DFT results

According to MACE-MPA-0 (machine-learned potential), the (11-20) surface of HCdOCl (P63mc) (9.1 Å film) has a γ_surf of 0.33 J m⁻².

According to vdW-DF2, chalcopyrite AgGaSe2(110) (t_film = 4.2 Å) (remark: doubtful: it includes the strain energy of another functional's geometry) has a γ_surf of 0.23 J m⁻².

According to rSCAN, orthorhombic BaI2(001) (#62) (t_film = 10.8 Å) (remark: doubtful: it includes the strain energy of another functional's geometry) has a γ_surf of 0.13 J m⁻².

At the Buckingham (force field) level, the (001) surface of TiO2 (Pnma) (9.0 Å film) shows a γ_surf of 0.74 J m⁻². In the lab, TiO2 (rutile, P42/mnm) shows a mean surface energy of 2.2 J/m² (calorimetry).

According to PET-OMat-S (machine-learned potential), the (001) surface of Ta (Im-3m) (16.6 Å film) has a γ_surf of 2.50 J m⁻². In experiments on Ta (bcc, Im-3m), the mean surface energy is 2.8 J/m².

At the PBEsol+D3(BJ) level, ilmenite ZnSnO3(0001) (t_film = 9.4 Å) (remark: doubtful: it includes the strain energy of another functional's geometry) shows a γ_surf of 1.06 J m⁻².

At the MEAM (force field) level, the (010) surface of NiCu5 (C2/m) (3.8 Å film) shows a γ_surf of 1.40 J m⁻².

At the LDA (VWN) level, CsCl-type MgPd(110) (t_film = 4.5 Å) (remark: doubtful: it includes the strain energy of another functional's geometry) shows a γ_surf of 1.31 J m⁻².

According to PBEsol, FeB-type TiSi(100) (t_film = 6.5 Å) has a γ_surf of 2.57 J m⁻².

At the r2SCAN level, NiPdSi2(100) (#4) (t_film = 4.5 Å) shows a γ_surf of 0.83 J m⁻².

At the PBEsol level, Ti2HfCN2(010) (#44) (t_film = 4.3 Å) shows a γ_surf of 1.78 J m⁻².

At the PBE level, Ag2GaAlO4(11-20) (#164) (t_film = 7.4 Å) shows a γ_surf of 0.95 J m⁻².